Computed values

Crystal, Space group, Case, Functional, Remark, Result
freestanding polar orthorhombic (Pmn2_1) HfO2 (011) slab with 4 cation layers, -, "Miller indices based on a 3.4 × 5.1 × 3.8 Å unit cell, unpassivated, surfaces named according to the polarization before relaxation", one-shot HSE06 on r2SCAN+rVV10 orbitals and geometries, not checked against measurements, "bulk energy difference ΔE, parent phase minus monoclinic (P21/c) phase 136.2 meV per cation"
gas-phase reaction MoO2Cl2(NH2Me) → MoO2Cl2 + MeNH2, -, -, a collision-limit estimate on CCSD(T)//PBE0-D3(BJ), not checked against measurements, upper limit of log10 k∞ (k∞ in s⁻¹) at 200 °C 8.7; upper limit of log10 k∞ (k∞ in s⁻¹) at 300 °C 10.4; upper limit of log10 k∞ (k∞ in s⁻¹) at 400 °C 11.6
gas-phase insertion MoH2Cp2 + SiH2 → MoH(SiH3)Cp2, -, -, ωB97X-D3(BJ), -, "ΔS‡ (298 K, 1 bar, singlet path, vs. separated reactants) -161.2 J/(mol K); ZPE(TS) − ΣZPE(isolated reactants) for the singlet path 10.7 kJ/mol"
gaseous Ru(C2H4)(CO)3⁻, -, "doublet, anion of: tricarbonyl(ethylene)ruthenium", ωB97X-D3(BJ), -, shortest center-to-ligand Ru-C distance 1.863 Å; longest centre–ligand distance r_max(Ru–C) 2.160 Å; smallest C–Ru–C bond angle 98 °; widest angle at ruthenium between two Ru–C bonds 107 °; smallest C-Ru-C2H4 angle 101 degrees; largest C-Ru-C2H4 angle 123 degrees
IrAl, Pm-3m, interstitial Al, RPBE, the same calculation in r2SCAN missed its lab check on diffusion in compounds; a lower path may exist, E_mig 0.27 eV
gas-phase reaction AlCl(NMe2)2 → AlCl(NMe2) + NMe2, -, -, PBE0-D3(BJ), -, "Al-N bond length to the leaving ligand in the reactant 1.766 Å; summed Wiberg-Mayer bond order to the departing ligand 0.88; compliance-based force constant of the bond that breaks 395 N/m; total Bader charge of the departing ligand in the reactant complex -0.79 e; vertical bond dissociation energy, electronic energy only 375 kJ/mol"
MgO, Fm-3m, "interstitial O, charge +1, spin 1/2, about C2h symmetry, nucleus: Mg with 6 O at 1.94 to 2.17 Å, 1.95 Å from the atom with the most spin, mean of 4 alike", HSE06, the isotropic part lacks core polarization, smallest-magnitude principal value of the ²⁵Mg hyperfine tensor 0.77 MHz; ²⁵Mg HFC principal component Aii (middle in magnitude) 1.59 MHz; principal value of A(²⁵Mg) with the greatest magnitude 1.65 MHz
bilayer van der Waals heterostructure of HfS2 on GaS with parallel AbbA BcA stacking, -, "stacking notation starts at the bottom, capitals mark anions, common in-plane lattice imposed on the layers", optB86b-vdW, not checked against measurements; sensitive to the choice of valence shells, distance from the top atomic plane of the lower layer to the bottom atomic plane of the upper layer 3.050 Å
h-BN, P63/mmc, Mo_B defect, r2SCAN+rVV10, this charge state isn't settled, "d_min(Mo–N), q = 0 1.97 Å; Mo off-site displacement, q = 0 1.25 Å"
H interstitial close to the Si(001)/Si3N4 interface, -, "0.3 Å deep in the Si from interface 2, bonds to 1 N at charge +1 vs. 1 Si at charge -1", HISS, one site in one model; the same calculation in HSE06 missed its lab check, "Et − Ev (+1/-1), Si 0.76 eV"
gaseous SnH3(NCO), -, name: trihydrido(isocyanato)tin, ωB97M-V without VV10//ωB97X-D3(BJ), not checked against measurements, mean static electronic polarizability ⟨α⟩ 8.91 Å³
cleavage of SiF2CH3* into CH3* and SiF2* on δ-Ni2Si(100) terminated by Ni (axis convention b < a < c), -, -, harmonic transition-state theory on rev-vdW-DF2, this method missed its lab check on barriers; no saddle was found on the path, "log10 of the forward rate coefficient in s⁻¹ at 200 °C 8.5; log10 of the forward rate coefficient in s⁻¹ at 300 °C 9.5; log10 of the forward rate coefficient in s⁻¹ at 400 °C 10.2; log10 kb (s⁻¹ per site, unit coverages) at 300 °C 12.0"